DFT results

With DFT-r2SCAN, we obtain for Au$_3$Nb [P4/mmm, tetragonal] a ΔE$_f$ of -0.12 eV atom⁻¹.